Simulation summary

* TiO(20-1) (C2/m)/CuAl(001) (C2/m) interface: r2SCAN+rVV10 W_sep 2.92 J m⁻², smallest cross-interface atomic separation 2.03 angstrom, work function of TiO minus that of CuAl -1.52 eV
* LaCuO2(01-12) (R-3m) deposited on WS2(0001) (P6_3/mmc): r2SCAN+rVV10 with HSE06 band edges barrier height for holes going from LaCuO2 to WS2 -0.0743 eV, barrier height for electrons going from WS2 to LaCuO2 2.24 eV
* Zn on GaAs(110): r²SCAN interfacial energy γ 0.692 J m⁻²
* junction between In0.6875Ga0.3125As0.1875P0.8125 and GaAsP (50% P) grown on GaAs(001): HSE06 + spin-orbit coupling barrier height for electrons going from In0.6875Ga0.3125As0.1875P0.8125 to GaAs0.5P0.5 0.387 eV, barrier height for holes going from In0.6875Ga0.3125As0.1875P0.8125 to GaAs0.5P0.5 -0.0912 eV, calculated E_g(In0.6875Ga0.3125As0.1875P0.8125) 1.44 eV, calculated E_g(GaAs0.5P0.5) 1.73 eV
* Xe(100) (Fm-3m)/K2PtCl6(100) (Fm-3m) interface: r2SCAN+rVV10 W_sep 0.0712 J m⁻², smallest cross-interface atomic separation 3.98 angstrom, interface dipole (ID) -0.0405 eV
* orthorhombic CrO3 [Ama2, no. 40]: HSE calculated smallest direct gap 3.49 eV; vs experimental value: band gap = 2.0 eV
* LiC(112) (Immm) deposited on Ga2O3(100) (C2/m): r2SCAN+rVV10 with HSE06 band edges barrier height for holes going from LiC to Ga2O3 0.618 eV, barrier height for electrons going from Ga2O3 to LiC 1.09 eV
* R-3c LaCuO3(01-12) on P4/nmm SmSF(001): r2SCAN+rVV10 (remark: this method failed a lab check: work of separation) W_sep 1.86 J m⁻²
* tetragonal Mo2Si [I4/mcm, no. 140]: r²SCAN atomic volume 14.4 Å³ per atom
* Zr-terminated Zr2SnC(0001) (211 MAX structure) with a Cd(0001) overlayer: r2SCAN+rVV10 W_sep 2.47 J m⁻², min(W_sep, 2γ_metal) 0.919 J m⁻², equilibrium contact angle 0 °, interface spacing 2.53 angstrom
* monolayer PtSe2 stacked on monolayer WSi2N4: r2SCAN+rVV10 interlayer binding energy 16.9 meV/Å^2, interlayer separation 3.42 angstrom, interfacial dipole shift 0.171 eV
* Rb2PtS2(011) (Immm) deposited on As2Te3(201) (C2/m): r2SCAN+rVV10 with HSE06 band edges barrier height for holes going from Rb2PtS2 to As2Te3 0.227 eV, barrier height for electrons going from As2Te3 to Rb2PtS2 1.97 eV